CdNa2SiSeS3 (space group No. 36); r2SCAN; electron effective mass: 0.31 mₑ
InCs2Sb (space group No. 11), -1% [010] uniaxial strain; HSE06 (remark: doubtful); electron effective mass: 0.59 mₑ
Mg5SSeTe3 (space group No. 160); r2SCAN; electron effective mass: 0.24 mₑ
ordered Ba0.75Ca0.25O (space group No. 65); MGGAC; electron effective mass: 0.53 mₑ
BiGaTe2 (space group No. 166); GAM; electron effective mass: 0.14 mₑ
LaSH (space group No. 187); PBEsol+SOC; electron effective mass: 0.37 mₑ
tribromofluoromethane (CBr3F) (space group No. 62), at 6 GPa; r²SCAN+D3(BJ) (remark: doubtful); electron effective mass: 2.89 mₑ
GeH3Cl (space group Cmc21); r²SCAN+D3(BJ); electron effective mass: 0.56 mₑ
ZnPdY2O6 (space group No. 148); PBEsol+SOC; electron effective mass: 2.62 mₑ
PbSr2Ba3O6 (space group No. 5); rMS-RPBEl; electron effective mass: 0.70 mₑ
NaLiZnS2 (space group P3m1), +1.5% biaxial strain in the (0001) plane, other dimensions held; PBEsol; electron effective mass: 0.20 mₑ
C6HF2N3O6 (space group No. 5); r²SCAN+rVV10; electron effective mass: 4.18 mₑ
CrMgF5 (space group No. 15), constrained to the MnCrF5 lattice; r2SCAN (remark: doubtful); electron effective mass: 2.19 mₑ
Cs2InBiI6 (space group R3), +2.25% shear strain between [1-100] and [0001]; mTASK (remark: doubtful: the cells may differ in a second way, such as a distortion that only some of them made, so their differences needn't come from the stated change); electron effective mass: 0.14 mₑ
silica (SiO2) (space group No. 19), +0.5% equibiaxial strain in (001); r2SCAN; electron effective mass: 0.54 mₑ [measured: SiO2 (amorphous): electron mass = 0.5 m_e (film, tunnelling effective mass, thermally grown thin oxide, Fowler-Nordheim tunnelling)]
SrCaSe4 (space group P4/nbm); TASK; electron effective mass: 0.49 mₑ
rhombohedral CdUO4; optB88-vdW (remark: doubtful); electron effective mass: 4.05 mₑ
C3H3BrN2S3 (space group No. 11), -1.5% equibiaxial strain in (001); rVV10 (remark: doubtful); electron effective mass: 3.65 mₑ
trigonal selenium (space group No. 152), applied [11-20]–[0001] shear of +3%; rev-vdW-DF2 (remark: doubtful: it relaxed to a cell whose proportions differ from the given one's by over 8%); electron effective mass: 0.10 mₑ
C4H21NO6 (space group No. 11); rVV10 (remark: doubtful: the cell isn't fully relaxed); electron effective mass: 0.86 mₑ
BiCsSSe (space group No. 160), -0.8% equibiaxial strain in (0001); r2SCAN; electron effective mass: 0.23 mₑ
Mg3TeSe2 (space group No. 71); TPSS (remark: doubtful); electron effective mass: 0.27 mₑ
ordered Na0.5K2.5P (space group No. 156); HSEsol; electron effective mass: 0.16 mₑ
Zn3SrBa3Cl14 (space group No. 157); r2SCAN; electron effective mass: 0.46 mₑ
Ta2BaS6 (space group No. 12), +2% equibiaxial strain in (100); r2SCAN; electron effective mass: 0.85 mₑ
Mg2TaN3 (space group Cmce); r2SCAN; electron effective mass: 0.42 mₑ
LuY4LaO9 (space group No. 8); TASK; electron effective mass: 1.10 mₑ
Ga3Al5PAs7 (space group R3m), at 3 GPa; MVS; electron effective mass: 0.33 mₑ
Zn3Be2Se3Te2 (space group No. 8); PBEsol; electron effective mass: 0.15 mₑ
monoclinic benzene (C6H6), +3% equibiaxial strain in (001); mTASK (remark: doubtful); electron effective mass: 2.15 mₑ
C9H5N (space group P-1), at 1 GPa; HSE06+D3(BJ) (remark: doubtful); electron effective mass: 2.04 mₑ
C5H8Se3 (space group No. 15), constrained to the C5H8Te3 lattice; rVV10; electron effective mass: 2.26 mₑ